{"compound": "rhodium iridium silicide (RhIrSi)", "space_group": "Pnma, No. 62", "method": "DFT (PBE)", "formation energy [eV/atom]": -0.61}
{"compound": "ZnSeO3", "space_group": "R-3", "method": "r2SCAN+rVV10", "formation energy [eV/atom]": -1.19, "experiment": "ZnSeO3 (α): formation enthalpy -636.8 kJ/mol (298 K, approximate, derived from dissolution enthalpy, acid solution calorimetry)"}
{"compound": "AgCs2AsI6", "space_group": "P-3m1, No. 164", "method": "r2SCAN+rVV10", "formation energy [eV/atom]": -0.88}
{"compound": "CoMnF4", "space_group": "P2/m", "method": "r2SCAN+U", "formation energy [eV/atom]": -2.62}
{"compound": "CoSiF6", "space_group": "P312, No. 149", "method": "r2SCAN+U", "formation energy [eV/atom]": -3.01}
{"compound": "barium lutetium scandium oxide (BaLuScO4)", "space_group": "Cmcm, No. 63", "method": "r2SCAN meta-GGA", "formation energy [eV/atom]": -3.59}
{"compound": "cobalt thorium iodide (CoThI6)", "space_group": "P-31c, No. 163", "method": "r2SCAN+U+rVV10", "formation energy [eV/atom]": -0.94}
{"compound": "Ce2Co2Zn", "space_group": "Cmce", "method": "r2SCAN meta-GGA", "formation energy [eV/atom]": -0.14}
{"compound": "MnFe2CoB4", "space_group": "Pm", "method": "r2SCAN meta-GGA", "formation energy [eV/atom]": -0.29}
{"compound": "sodium yttrium oxide (NaYO2)", "space_group": "C2/c, No. 15", "method": "DFT (PBE)", "formation energy [eV/atom]": -2.80}
{"compound": "zinc rhodium fluoride (ZnRhF6)", "space_group": "R-3, No. 148", "method": "r2SCAN meta-GGA", "formation energy [eV/atom]": -2.05}
{"compound": "eta-Ta2N3", "method": "DFT (PBE)", "formation energy [eV/atom]": -1.02}